DFT results

We ran HSE12s on Zr6CrN7 (R-3m) and found that its largest local spin magnetic moment μ_spin is 2.636 Bohr magnetons.
When Va_Pt[0] (site 2 of 3) in Ca2Pt4ZnSn3 (#115) (30-atom cell, from the pure elements) is calculated with r²SCAN+SOC (remark: doubtful: it includes the strain energy of another functional's geometry), the energy of formation is 0.61 eV.
We ran r²SCAN on the (10-10) Pb6STe5 surface (#164) (3.9 Å film) and found that its electron affinity is 4.05 eV.
We ran PBEsol on TlPbBr3 (#63) and found that its lowest zone-centre optic mode frequency (negative when imaginary) is 13.76 1/cm.
When the (100) YSc2N3 surface (#59) (9.7 Å film) is calculated with HISS, the calculated E_gap is 2.00 eV.
When Cd_Ni in trirutile-type NiTa2O6 (1 in 4) is calculated with r²SCAN+rVV10, the substitution energy E_sub is 0.06 eV.
We ran HSE06 on Sr5N2Se2 (#12) and found that its calculated E_gap is 1.53 eV.
We ran PBEsol on Li_i[0] in BiCrF6 (#148) (32-atom cell) and found that its calculated widest band gap in the vicinity of the Fermi level is 1.450 eV and its calculated gap between the highest occupied and lowest unoccupied levels is 0.000 eV.
We ran r²SCAN on Ti2Pd2InGa (#187) and found that its density of states N(E) averaged over approximately EF ± 0.4 eV is 0.684 states/eV per atom.
We ran PBEsol on the (100) Ga2Al3N5 surface (#12) (9.8 Å film) and found that its electron affinity is 2.92 eV.
When a slab cut parallel to the (100) plane of AuIn3 (about 10 Å thick, with Sn for the outermost In) is calculated with LDA, the density of states N(E) averaged over approximately EF ± 0.2 eV is 0.501 states/eV per atom.
When the (10-10) Fe2Co3Ge surface (#164) (3.4 Å film) is calculated with r²SCAN, the total magnetic moment per atom is 1.90 μB per atom.
When the (001) Pb3Sn2SeTe4 surface (#139) (15.8 Å film) is calculated with PBEsol, the electron affinity is 3.75 eV.
When the (11-20) surface of Cs4BeP2 (R-3m) (12.0 Å film) is calculated with PET-MAD-S 1.6 (machine-learned potential), the surface energy per unit area is 0.28 J m-2.
We ran PBEsol on Va_Pd[0] (site 1 of 4) in MgFe2Pd9 (#123) (48-atom cell, from the pure elements) and found that its energy of formation is 1.55 eV.
We ran r²SCAN+SOC on Sr3RhN3 (#176) and found that its mean atomic volume is 19.3 A^3/atom.
When a neutral N vacancy in CaInN (P4/nmm) (24-atom cell, from the pure elements) is calculated with r²SCAN+D3(BJ), the energy of formation is 0.66 eV.
We ran optB88-vdW on the (110) Hf5TaFe4 surface (#123) (8.8 Å film) and found that its work function Φ is 3.87 eV.
We ran HSE06 on a neutral Nb-on-Mg antisite in MgNb2Ir3 (P4/mmm) (24-atom cell) and found that its density of states N(E) averaged over approximately EF ± 0.4 eV is 0.579 states/eV per atom.
When the (11-20) KSrSb surface (#194) (11.5 Å film) is calculated with r²SCAN, the electron affinity is 2.33 eV.
When Li_i[0] in CsLiHgF6 (#149) (27-atom cell) is calculated with HSE12s (remark: doubtful: the cells may differ in a second way, such as a distortion that only some of them made, so their differences needn't come from the stated change), the density of states N(E) averaged over approximately EF ± 0.4 eV is 0.297 states/eV per atom.
When a slab cut parallel to the (001) plane of Au2Ag8Zn (about 12 Å thick (on the ordered crystal's own axes)) is calculated with rMS-RPBEl, the calculated E_gap is 0.00 eV.
When Mg2CuTeO6 (P1) is calculated with mBJ, the calculated widest band gap in the vicinity of the Fermi level is 2.417 eV and the calculated gap between the highest occupied and lowest unoccupied levels is 2.417 eV.
We ran r²SCAN on Cs_K in a sheet of KOsOCl4 (1 in 4) and found that its density of states N(E) averaged over approximately EF ± 0.4 eV is 0.471 states/eV per atom, its spin polarisation near the Fermi level is -42.62 % and its largest local spin magnetic moment μ_spin is 0.299 Bohr magnetons.